DFT results

| crystal | system | method | remark | core-level O 1s binding-energy shift (relative to its element's mean in the defect-free film) [eV] |
|---|---|---|---|---|
| amorphous In-Zn-O with In:Zn = 1:2 | O atom (neighbours Zn at 1.96 Å (which has 4 O), In at 2.06 Å (5 O), In at 2.09 Å (6 O); 2.58 Å from the defect) at an O vacancy with two H 4.3 Å away (charge 0; as two H on metals; the missing O was bonded to 4 In; the metals nearest to the vacant site are In at 2.2 Å, In at 2.7 Å, In at 2.7 Å, In at 2.9 Å and Zn at 3.0 Å) | r2SCAN ΔSCF | not checked against measurements; a learned potential made the glass; includes a lasting rearrangement of the glass | -0.17 |